Within r2SCAN+rVV10, a loss peak (mostly the scissor of OH2 bonded to Mg) in the infrared difference spectrum (after less before, reacting groups only, field normal to the surface, 20 cm-1 line width) of the step Mg-O-H* + HfCl4 → Mg-O-HfCl3* + HCl (earlier: MgCp2 binds at O-H and loses Cp as CpH, then H2O replaces the grafted group's Cp with OH, releasing CpH) on α-cristobalite SiO2(101) with 4.9 single silanols per nm² (1.6 nm² cell) (remark: not checked against measurements; other bonds also changed, which the equation doesn't show; the product may have lower forms) is found to have an IR int. loss (normalized per cell, height-matched single line) of 14 km/mol.

A loss peak (mostly the symmetric C-H stretch of CH3 bonded to Si) in the infrared difference spectrum (after less before, reacting groups only, field normal to the surface, 20 cm-1 line width) of the step Cl* + SiMe3* → SiMe3Cl (earlier: SiMe3Cl dissociates at its bond to Cl) on bare Ru(0001) (1.0 nm² cell) was studied in r2SCAN+rVV10 (remark: not checked against measurements; the product may have lower forms), where its IR int. loss (normalized per cell, height-matched single line) equals 9.8 km/mol.

A loss peak (mostly the O-H stretch of hydrogen-bonded OH bonded to In and Zr) in the infrared difference spectrum (after less before, reacting groups only, field normal to the surface, 20 cm-1 line width) of the step O-ZrCl3* + H2O → O-ZrCl2(OH)* + HCl (earlier: ZrCl4 binds at O-H and loses Cl as HCl) on amorphous InGaZnO4 with 6.9 OH per nm² (1.2 nm² cell) was studied in r2SCAN+rVV10 (remark: not checked against measurements; one small patch, and a learned potential made the glass; other bonds also changed, which the equation doesn't show; the product may have lower forms), where its IR int. loss (normalized per cell, height-matched single line) equals 450 km/mol.

A loss peak (mostly the Si-H stretch of SiH2 bonded to two Ge; the higher in wavenumber of 2 such) in the infrared difference spectrum (after less before, reacting groups only, field normal to the surface, 20 cm-1 line width) of the step H* + H* → H2(g) (with both atoms from the first of two neighbouring top atoms that aren't dimerised (SiH-H and SiH-H); each site atom also has an outer H) on H-covered Ge(001)-2×1, with its top layer of Si (computational cell 2.6 nm² in area) was studied in r2SCAN+rVV10 (remark: not checked against measurements; the product may have lower forms), where its IR int. loss (normalized per cell, height-matched single line) equals 18 km/mol.

Within r2SCAN+rVV10, a loss peak (mostly the symmetric stretch of H bonded to Mo and Si) in the infrared difference spectrum (after less before, reacting groups only, field normal to the surface, 20 cm-1 line width) of the step SiH2* → SiH* + H* (earlier: SiH4 dissociates at its bond to H, then the fragment gives H to the face) on bare molybdenum (110) substrate (computational cell 1.1 nm² in area) (remark: not checked against measurements; the product may have lower forms) is found to have an IR int. loss (normalized per cell, height-matched single line) of 8.9 km/mol.

Within r2SCAN+rVV10, a loss peak (mostly the Si-H stretch of SiH bonded to three Si; the higher in wavenumber of 2 such) in the infrared difference spectrum (after less before, reacting groups only, field normal to the surface, 20 cm-1 line width) of the step SiCl4(g) → SiCl3* + Cl* (at two bonded surface atoms (bare Si and bare Si)) on otherwise H-terminated Si(110) (computational cell 1.3 nm² in area) (remark: not checked against measurements; the product may have lower forms) is found to have an IR int. loss (normalized per cell, height-matched single line) of 20 km/mol.